Simulation summary

- amorphous In-Zn oxide (In:Zn = 5:1), In atom (neighbours O at 2.09, 2.10, 2.14, 2.18 and 2.24 Å; nearest metal In at 3.17 Å; 2.1 Å from the defect) at an O vacancy (charge +2; the missing O was bonded to 4 In; nearest metals In at 2.1 Å, In at 2.4 Å, In at 2.6 Å, In at 3.1 Å and In at 3.1 Å): r2SCAN ΔSCF (remark: not checked against measurements; a learned potential made the glass; without the cell's charged background, about 0.2 eV higher per unit of positive charge) XPS chemical shift ΔEb of the In 3d level relative to its mean in the defect-free film 0.48 eV
- a-InGaZnO4 obtained at a quenching rate of 270 K ps⁻¹, In atom (with a share of the trapped electrons; neighbours O at 2.10, 2.14, 2.26, 2.29 and 2.61 Å; nearest metal Zn at 2.87 Å; 1.84 Å from the defect) at an O vacancy with one H 2.3 Å away (charge -1; as H on metal; the missing O was bonded to 2 In and 2 Zn; the metals nearest to the vacant site are Zn at 1.6 Å, In at 1.8 Å, Zn at 1.9 Å, In at 2.3 Å and Ga at 3.4 Å): r2SCAN ΔSCF (remark: not checked against measurements; a learned potential made the glass; it may ionize in a larger cell; metals trap two of the electrons, and in HSE06 such forms are almost never as stable as charge +1; without the cell's charged background, about 0.2 eV higher per unit of positive charge) XPS chemical shift ΔEb of the In 3d level relative to its mean in the defect-free film -0.67 eV